Computed values

According to r2SCAN, anatase TiO$_{2}$ (I41/amd) with W at 6.25% of the Ti positions and a dopant density of 1.8 × 10²¹ /cm³ (periodic charge-neutral doping, pristine r2SCAN lattice constants, SOC not included) (remark: the same calculation in HSE06 missed its lab check) has a c-axis electron conductivity mass of the pristine host under equivalent rigid-band n-type doping of 19.5 m₀ and an optical effective mass perpendicular to the c axis (undoped host, rigid bands, same electron concentration) of 1.01 m₀. At the HSE06 on r2SCAN geometries level, InN:Si (P6₃mc) with [Si] = 8.9×10²⁰ cm⁻³ (2.78% of In sites) (periodic charge-neutral doping, pristine r2SCAN lattice constants, SOC not included) (remark: this method missed its lab check) shows a c-axis electron conductivity mass of the pristine host under equivalent rigid-band n-type doping of 0.361 m₀ and an optical effective mass perpendicular to the c axis (undoped host, rigid bands, same electron concentration) of 0.396 m₀. At the r2SCAN level, rutile GeO$_{2}$ (P42/mnm) with Ta/(Ta+Ge) = 4.17% (1.5×10²¹ cm⁻³) (periodic charge-neutral doping, pristine r2SCAN lattice constants, SOC not included) (remark: the same calculation in HSE06 missed its lab check; dopant states pin the Fermi level, so the carrier count is an estimate) shows a c-axis electron conductivity mass of the pristine host under equivalent rigid-band n-type doping of 0.275 m₀ and an optical effective mass perpendicular to the c axis (undoped host, rigid bands, same electron concentration) of 0.348 m₀.